Simulation summary

When an In atom (bonded to 6 O; to 5 O without the defect; 2.65 Å from the defect) at an O vacancy holding two H (charge +2; as one H on metal and a hydroxyl; the missing O was bonded to 2 Ga and 1 Zn; nearest metals Ga at 1.8 Å, Ga at 1.9 Å, Zn at 2.5 Å, Zn at 3.9 Å and Ga at 3.9 Å) in non-crystalline InGaZnO4 is calculated with r2SCAN meta-GGA (remark: not checked against measurements; a learned potential made the glass; without the cell's charged background, about 0.2 eV higher per unit of positive charge; with the core hole its sign may differ), the initial-state ΔBE(In 1s) vs. the In mean in the defect-free film is 0.22 eV and the initial-state In 1s core-level shift (CLS) from the same atom's binding energy in the pristine structure is 0.14 eV.